## (001) Al6NbTi5 surface (Immm), 5.9 Å thick film
HSEsol results
remark: doubtful: it includes the strain energy of another functional's geometry
γ_surf: 2.02 J/m^2

## ScIBr (P21/m), two-dimensional crystal, 4-layer stack
mBEEF results
calculated E_gap: 0.00 eV

## In7Y (Fm-3m), neutral indium-on-yttrium antisite defect, 32 atoms per supercell
r2SCAN+D3(BJ) results
DOS within ~0.4 eV of EF: 0.470 states/eV per atom

## Mg3Ag2Ga4Al2 (P-3m1)
MACE-MPA-0 (machine-learned potential) results
remark: without LO-TO splitting
ω_max(Γ): 212 cm^-1

## gamma-tellurium dioxide, substitutional bromine on the oxygen site (next to 1 Te), site fraction 1/16
HSE06 results
unit-cell parameter a: 4.539 Å
length of lattice vector c: 8.893 Å
mean distance between the dopant and the closest atom: 2.923 Å
relative change in mean atomic volume: 9.046 %

## (010) PdK2S2 surface (Cmc21), 11.5 Å thick film
HISS+SOC results
VBM depth below vacuum: 4.07 eV

## ordered Ba2SrAl0.5Ga0.5O (I4/mmm)
HSE06 results
remark: doubtful: the cell and its end members may not have kept one structure
enthalpy of mixing ΔH_mix from the P4/mmm end members Ba2SrAlO and Ba2SrGaO: 0.136 meV per atom

## Sn5Te6 (C2/m)
r2SCAN results
DOS within ~0.4 eV of EF: 0.469 states/eV per atom

## AlAuSe2 (I-42d)
r2SCAN results
harmonic mean of the directional hole effective masses: 0.271 mₑ

## (001) TlBeBr3 surface (C2/m), 16.3 Å thick film
HISS+SOC results
calculated minimum direct band gap: 4.785 eV

## Pd14CrTe (P4/mmm)
PBEsol results
unit-cell parameter a: 5.531 Å
length of lattice vector c: 7.752 Å

## Cd3HgSn2Si2P8 (C2)
PET-MAD-S 1.6 (machine-learned potential) results
average volume per atom: 23.4 Å^3/atom

## zirconium monotelluride (P-6m2)
r2SCAN+D3(BJ) results
DOS within ~0.4 eV of EF: 0.224 states/eV per atom

## Ga3Al2N2P3 (Cm)
LDA results
remark: doubtful: it includes the strain energy of another functional's geometry
formation enthalpy: -0.63 eV/atom

## W3Mo2S7Se3 (Cm), sheet, 2 layers
optB88-vdW results
calculated E_gap: 0.91 eV

## Sn2YMg (I4/mmm), neutral magnesium vacancy defect, 36 atoms per supercell
r2SCAN results
average outward relaxation of the first-neighbor shell around the defect: -0.021 Å
largest displacement magnitude among host-lattice atoms: 0.095 Å